Computed values

We ran HSE06 on r²SCAN geometries on a Ga atom (bonded to 5 O; to 6 O without the defect; 2.46 Å from the defect) at an O vacancy holding one H (charge +1; as H on metal; the missing O was bonded to 1 In, 1 Ga and 2 Zn; nearest metals Zn at 1.9 Å, Zn at 1.9 Å, In at 2.2 Å, Ga at 2.5 Å and Ga at 3.6 Å) in amorphous 1:4:1 indium-gallium-zinc oxide (remark: such values missed their lab check; a learned potential made the glass; the sign means little, as η is near 1) and found that its ⁷¹Ga quadrupole coupling C_Q (eQV_zz/h) is -18.6 MHz.
When an ordered monolayer of the sulfonic acid C10H5F17O3S (R-SO3H → RSO3* + H*, R = 1H,1H,2H,2H-perfluorodecyl, H* on a surface anion) on uncoated hexagonal La₂O₃ (0001) (areal density 2.99 nm⁻², 2-molecule supercell) is calculated with optB88-vdW on rev-vdW-DF2 geometries (remark: not checked against measurements; includes a rearrangement of the surface), the per-molecule reaction energy ΔEr (from the uncoated surface and gaseous reactant, ΔEr < 0 favorable) is -3.81 eV.
When gaseous SbCl3(PMe3) (name: trichloro(trimethylphosphine)antimony) is calculated with binary-encounter-Bethe (BEB) theory on Hartree-Fock orbitals with an ωB97M-V threshold (remark: not checked against measurements), the electron energy at the peak of the ionisation cross section is 68 eV.
We ran harmonic transition-state theory on optB88-vdW//rev-vdW-DF2 on Ta(CH₃O)₄N* → Ta(CH₃O)₄* + N* on ε-TaN(101̄1) (N-terminated) (remark: the same calculation in rev-vdW-DF2 missed its lab check on barriers; the saddle has no imaginary mode on a rigid slab; the barrier may be too low, as DFT didn't follow the whole path) and found that its log10 of the forward rate coefficient in s⁻¹ at 200 °C is 5.2, its log10 of the forward rate coefficient in s⁻¹ at 300 °C is 6.5, its log10 of the forward rate coefficient in s⁻¹ at 400 °C is 7.5 and its log₁₀(k_−1/s⁻¹), reverse step, per site with θ = 1 for each reacting adsorbate, T = 300 °C is 5.1.
We ran r2SCAN meta-GGA on N_{O}-Sr_{Hf} in polar orthorhombic HfO₂ in Pca2₁, No. 29 (defect charge +2, O site with CN = 3, C1 point symmetry) and found that its average N–O bond length over 2 bonds to the defect N is 1.357 Å and its net spin magnetic moment is 1 μB.
We ran RPBE//rev-vdW-DF2 on Ru(CO)4 adsorbed on Ru/Si-terminated CsCl-type RuSi(110) precovered with 16.5 Ru per nm² (cell cross-section 0.97 nm^2) (remark: the same calculation in rev-vdW-DF2 missed its lab check on clean surfaces; the program warned about an electronic state; an adsorbed state may be short-lived; it may split as it lands) and found that its ΔE_ads (negative for stable adsorption) is -3.31 eV.
When an O atom (neighbours In at 2.05 Å (which has 4 O), In at 2.16 Å (5 O), In at 2.31 Å (6 O), In at 2.35 Å (6 O); 2.18 Å from the defect) at an O vacancy (charge +2; the missing O was bonded to 3 In and 1 Ga; nearest metals In at 2.4 Å, In at 2.4 Å, Ga at 2.5 Å, In at 2.6 Å and Ga at 3.1 Å) in a-InGaO (In:Ga = 1:1) (1 eV smearing, energy calibration from the experimental ZnO peak position) is calculated with LAK with a full core hole on r²SCAN geometries (remark: not checked against measurements; a learned potential made the glass; includes a lasting rearrangement of the glass), the oxygen K-edge photoabsorption cross section at peak 1 of 3 is 1.21 Mb, the σ_abs at O K-edge peak 2 of 3 is 0.55 Mb and the O K-edge XAS peak height (absolute cross section, 3rd of 3 peaks) is 0.52 Mb.
When the reaction CHC(O)O* + O* → CC(O)O* + OH* on Rh(100) is calculated with rev-vdW-DF2, the transition-state C–H bond length for the bond being broken is 1.35 Å, the dTS(H-O), forming bond is 1.28 Å, the absolute value of the transition-state imaginary frequency, frozen slab is 1505 cm⁻¹, the net Bader charge of the adsorbate at the transition state is -1.32 e and the E_ZPE(TS) − E_ZPE(IS) is -0.12 eV.
When Mg_{Hf}-Vac_{O} in ordered Hf₀.₅Zr₀.₅O₂ in Pc, No. 7 (polar orthorhombic polymorph, (001) planes occupied alternately by hafnium and zirconium, net charge +1, electron spin 1/2, at the oxygen position averaging 2.11 Å from 2 Hf and 1 Zr, symmetry close to C1) is calculated with PBEsol on HSE06 geometries (remark: this charge is never the stable one), the spin population summed over all Hf atoms is -0.01 electrons, the spin population summed over all Mg atoms is 0.00 electrons, the spin population summed over all O atoms is 1.03 electrons and the spin population summed over all Zr atoms is -0.02 electrons.
When the reaction Co(iPr-dad)2* → Co(CH3CH(CH3)NCHCNCH(CH3)CH3)(iPr-dad)* + H* on Si-terminated CoSi2(111) precovered with 16.1 Si per nm² (1.49 nm² cell, iPr-dad: 1,4-diisopropyl-1,4-diazabutadiene) is calculated with harmonic transition-state theory on RPBE//rev-vdW-DF2 (remark: the barrier may be too high, as the path starts above the reactants' lowest state; may be too fast, as any rise to the separated fragments isn't counted; the reactant is unbound in this method, so this means little), the log10 of the forward rate coefficient in s⁻¹ at 200 °C is 0.6, the log10 of the forward rate coefficient in s⁻¹ at 300 °C is 2.7 and the log10 of the forward rate coefficient in s⁻¹ at 400 °C is 4.1.
We ran r²SCAN+rVV10 on an m-HfO₂ (001) slab in vacuum (P21/c, 6 cation layers) (2×1 lateral cell (53 Å²), no adsorbates, 1 substitutional Ca at Hf sites and 1 V_O, dopants in the subsurface cation layer) (remark: not checked against measurements; includes a lasting rearrangement of the host; includes a move of the O vacancy to the surface) and found that its incorporation energy per Ca dopant from rocksalt CaO, with monoclinic HfO₂ as by-product is 0.849 eV per Ca and its vacuum-level step change ΔΔE_vac (doped minus undoped, dopant side minus opposite side) is -0.24 eV.
When N_{O}-Na_{Zn} in wurtzite ZnO in P6₃mc, No. 186 (charge -1, spin 1/2, about C3v symmetry, nucleus: Na with 3 O at 2.16 to 2.17 Å and 1 N at 2.30 Å, part of the defect, 2.3 Å from the atom with the most spin) is calculated with r²SCAN on HSE06 geometries (remark: the isotropic part lacks core polarization), the a_iso(²³Na) is 31.6 MHz and the ²³Na dipolar hyperfine coupling T (A∥ = a_iso + 2T) is 9.02 MHz.
We ran HSE06 hybrid DFT on Si_{N}-Ti_{Si} in β-Si₃N₄ in P6₃/m, No. 176 (global-minimum configuration found for each charge state) (remark: the spin is unsure; its two charges lie on unlike sites or axes; not checked against measurements) and found that its (2+/1+) defect level above the top of the valence band is 1.80 eV, its dε(+2/+1)/dP, referenced to the VBM is 92 meV/GPa and its ∂(E_CBM − ε(+2/+1))/∂P is -79 meV/GPa.
When a Ga atom (bonded to 5 O; 3.94 Å from the defect) at interstitial H (charge -1; as H on metal; nearest metals In at 1.8 Å, Ga at 1.9 Å, Ga at 2.3 Å, In at 2.6 Å and Ga at 3.7 Å) in amorphous 3:2:1 indium-gallium-zinc oxide is calculated with HSE06 on r²SCAN geometries (remark: such values missed their lab check; a learned potential made the glass; usually not the lowest form at this charge; includes a lasting rearrangement of the glass; the sign means little, as η is near 1), the ⁷¹Ga quadrupole coupling C_Q (eQV_zz/h) is -11.1 MHz.
When a Zn atom (bonded to 6 O; 2.72 Å from the defect) at interstitial H (charge +1; as a hydroxyl; nearest metals Zn at 2.5 Å, In at 2.6 Å, Zn at 2.7 Å, Ga at 2.9 Å and Zn at 2.9 Å) in amorphous 2:1:1 indium-gallium-zinc oxide is calculated with r2SCAN meta-GGA (remark: not checked against measurements; a learned potential made the glass; includes a lasting rearrangement of the glass; without the cell's charged background, about 0.2 eV higher per unit of positive charge; with the core hole its sign may differ), the Zn 1s BE shift (initial state only) vs. mean Zn BE of the defect-free film is -0.28 eV and the Zn 1s BE shift (initial state only, same atom, defective minus pristine) is 0.11 eV.
We ran DD-r²SCAN on Sc_{Sn} in rutile SnO₂ in P4₂/mnm, No. 136 (N↑ − N↓ equivalent to 1 μB at q = 0 and 0 μB at q = -1) (remark: such values missed their lab check) and found that its vertical optical emission energy, conduction band to defect, charge 0 before capture is 1.37 eV and its vertical valence-band-to-defect transition energy, initial charge 0 is 2.62 eV.
We ran r2SCAN meta-GGA on near-interface N_O in an a-Al₂O₃/a-InGa₃Zn₂O₈ stack (mixed Ga/In coordination (2 Ga, 1 In), 1.1 Å inside a-InGa₃Zn₂O₈ from interface 1) (remark: one site in one model; a metastable level in HSE06; the glass itself may hold the carrier; the same calculation in HSE06 missed its lab check) and found that its Et − Ev (0/-1), a-InGa₃Zn₂O₈ is 0.73 eV.
When the reaction Si2H6* → 2 SiH3* on Si-terminated C54-TiSi2(111) precovered with 15.4 F per nm² (cell cross-section 1.36 nm^2) is calculated with optB88-vdW//rev-vdW-DF2 (remark: the same calculation in rev-vdW-DF2 missed its lab check on clean surfaces' barriers; the layer has a lower arrangement that the search missed; the surface itself rearranges; counts from the reactant's rearranged layer; the top may be too high, as its layer is in a higher form than the reactant's; may include a further rebuilding of the surface; only an estimate, as no saddle converged), the apparent activation energy relative to the gas-phase reactant is 2.59 eV.
When a Zn atom (neighbours O at 1.96, 1.97, 2.02 and 2.37 Å; H at 1.64 Å; nearest metal In at 2.97 Å; 1.64 Å from the defect) at interstitial H (charge -1; as H on metal; nearest metals Zn at 1.6 Å, In at 1.8 Å, Zn at 2.3 Å, Zn at 3.3 Å and In at 3.4 Å) in a-InZnO (In:Zn = 1:2) is calculated with HSE06 ΔSCF on r²SCAN geometries (remark: not checked against measurements; a learned potential made the glass; usually not the lowest form at this charge; without the cell's charged background, about 0.2 eV higher per unit of positive charge), the Zn 2p chemical shift in binding energy, referenced to the average of all Zn sites in the defect-free film is -0.04 eV.
When the first saddle point on the pathway for aqueous-phase Si–N cleavage by HF in a Si(OH)₃–NH₂ cluster representing silicon nitride (no further explicit waters, etchant at 1 mol/L, associative path; at this point: Si-F forms) is calculated with ωB97M-V/SMD//B3LYP-D4, the Si-N Wiberg bond order (bond to the leaving group) is 0.53, the intrinsic atomic orbital (IAO) charge on the Si center is 1.95 e, the leaving-nitrogen IAO charge is -0.81 e and the Wiberg bond index of the forming Si–F bond is 0.12.
When the gas-phase protolysis In(NH2)2F + NH3 → In(NH2)3 + HF is calculated with collision-limit rate theory on ωB97M-V//ωB97X-D3(BJ) (remark: this method missed its lab check on rates; no saddle was found, and the real rate may be far lower), the upper limit to log10 of the reaction efficiency k/k_coll at 100 °C (high-pressure limit) is -9.2, the upper limit to log10 of the reaction efficiency k/k_coll at 200 °C (high-pressure limit) is -7.3, the upper limit to log10 of the reaction efficiency k/k_coll at 300 °C (high-pressure limit) is -6.1 and the upper limit to log10 of the reaction efficiency k/k_coll at 400 °C (high-pressure limit) is -5.2.
We ran r²SCAN+rVV10 on the reaction Nb-O + HF → Nb-F + H-O of one molecule with one Nb-O bond in Nb₂O₅ with an amorphous structure (product state for one 1.79 Å Nb–O bond chosen for a low-energy transition state, attacked Nb bonded to 6 O, leaving O bonded to 2 Nb with a bond angle of 144°) (remark: a learned potential made the glass; other bonds change too; the molecule falls apart with no barrier; the attacked bond doesn't fully break) and found that its distance of the departing oxygen atom from the attacked niobium atom is 2.06 Å, its r(Nb_attacked–F_molecule) is 2.24 Å, its r(F_mol···H_transferred) is 2.70 Å and its interatomic distance between the departing O and the migrating H is 0.97 Å.
When N on O's site next to N on O's site in α-quartz GeO2 in P3121 (charge +1, spin 1/2, about C1 symmetry, nucleus: Ge with 3 O at 1.72 to 1.75 Å and 1 N at 1.96 Å, 3.04 Å from the atom with the most spin) is calculated with PBEsol on HSE06 geometries (remark: the isotropic part lacks core polarization), the isotropic hyperfine coupling A_iso of the ⁷³Ge nucleus is -0.40 MHz and the uniaxial part (A∥ − A_iso)/2 of the Ge-73 hyperfine tensor is -0.75 MHz.
When the reaction Me-amd* → CH3CNCH3* + CH3N* on Al-terminated Ni2Al3(10-11) (Me-amd: N,N'-dimethylacetamidinate) is calculated with optB88-vdW//rev-vdW-DF2 (remark: the same calculation in rev-vdW-DF2 missed its lab check), the activation energy (Ea) relative to the adsorbed reactant state is 0.51 eV.
When Ni(CO)₄ on Ni/Si-terminated NiSi(111) with 2.6 preadsorbed N(CH₃)₂ per nm² (cell cross-section 1.16 nm^2) is calculated with rev-vdW-DF2, the sum of net atomic Bader charges over the adsorbate is -0.03 e, the work function shift upon adsorption is 0.10 eV and the highest-frequency harmonic mode of the adsorbate is 2100 cm⁻¹.
We ran HSE06 hybrid DFT on Zn_{Si} in zinc-blende Si₀.₅Ge₀.₅ (an ordered alloy, charge -1, spin 1/2, about Cs symmetry, nucleus: Ge with 3 Si at 2.38 to 2.41 Å and 1 Zn at 2.39 Å, 3.93 Å from the atom with the most spin, mean of 2 alike) (remark: probably depends on the cell's size; the isotropic part lacks core polarization) and found that its ⁷³Ge principal hyperfine coupling constant of smallest magnitude is -1.97 MHz, its ⁷³Ge principal hyperfine coupling constant of intermediate magnitude is -2.18 MHz and its largest-magnitude principal value of the ⁷³Ge hyperfine tensor is -7.56 MHz.
When a Zn atom (bonded to 4 O; 3.99 Å from the defect) at an O vacancy (charge 0; the missing O was bonded to 4 Zn; nearest metals Zn at 1.6 Å, Zn at 1.7 Å, Zn at 1.8 Å, Zn at 2.0 Å and Zn at 3.4 Å) in a-InZnO (In:Zn = 1:5) is calculated with r2SCAN meta-GGA (remark: not checked against measurements; a learned potential made the glass; with the core hole its sign may differ), the Zn 1s BE shift (initial state only) vs. mean Zn BE of the defect-free film is -0.17 eV and the Zn 1s BE shift (initial state only, same atom, defective minus pristine) is -0.23 eV.
When the HCN* → CH* + N* elementary reaction on Si-terminated NbSi₂ ((101̄2) facet) with an N precoverage of 2.0 per nm² (cell cross-section 1.53 nm^2) is calculated with rev-vdW-DF2 (remark: not checked against measurements; the surface itself rearranges; the search may have missed a lower arrangement of the layer), the surface reaction energy ΔE, each adsorbate in its own cell is -0.70 eV.
We ran LAK with a full core hole on r²SCAN geometries on an O atom (neighbours Zn at 2.06 Å (which has 4 O), In at 2.17 Å (5 O), In at 2.22 Å (6 O), In at 2.33 Å (5 O); 2.49 Å from the defect) at an O vacancy (charge 0; the missing O was bonded to 3 In and 1 Zn; nearest metals In at 2.1 Å, Zn at 2.1 Å, In at 2.1 Å, In at 2.4 Å and In at 3.8 Å) in a-InZnO (In:Zn = 5:1) (1 eV smearing, energy calibration from the experimental ZnO peak position) (remark: not checked against measurements; a learned potential made the glass; it may ionize in a larger cell) and found that its oxygen K-edge photoabsorption cross section at peak 1 of 2 is 1.19 Mb and its σ_abs at O K-edge peak 2 of 2 is 0.66 Mb.
When Mn on Ga's site next to interstitial Li in wurtzite GaN in P63mc (in its lowest form at each charge) is calculated with DD-r²SCAN (remark: not checked against measurements), the V_rel (q = +1, EF = VBM) is 6.2 Å^3, the relaxation volume at charge +1, Fermi level at the bottom of the conduction band is 12.2 Å^3, the biaxial strain coefficient of the formation energy ((001) plane, tensile strain positive) in charge state +1, Fermi energy at the valence-band maximum is -150 meV/%, the lowest slope of formation energy vs. tensile strain among defect orientations, uniaxial stress along [100], charge +1, Fermi level at the valence band maximum is -91 meV/% and the strain coefficient of the formation energy (tension positive) for uniaxial loading along [100] with free lateral relaxation, most positive over orientations, charge +1, Fermi level at EV is -19 meV/%.
When polar orthorhombic (Pca21) Hf₀.₅Zr₀.₅O₂ with Mg on 6.25% of the cation sites and Ta on 12.5% of the cation sites (zero stress, single Hf₁₃Zr₁₃Ta₄Mg₂O₆₄ SQS cell, homogeneous polarization switching with polar and spacer layers interchanged) is calculated with r2SCAN meta-GGA (remark: not checked against measurements; another path to the same state is lower), the ferroelectric switching barrier is 41.8 meV per formula unit.
We ran PBEsol ΔSCF on r²SCAN+rVV10 geometries on an F atom (bonded to C; F-C 1.40 Å; one of 2 alike) of intact adsorbed hexafluorobutadiene on clean GaAs(110) slab (coverage = 0.74/nm2) (remark: not checked against measurements) and found that its F 1s CLS relative to the F atom bonded to C in gas-phase C₄F₆, d(F–C) 1.31 Å is -3.91 eV.